Simulation summary

## ordered ScSe0.5S0.5 (P4/mmm, no. 123)
WC results
remark: doubtful: it includes the strain energy of another functional's geometry
mixing energy relative to ScS and ScSe in the Fm-3m structure: 28.50 meV/atom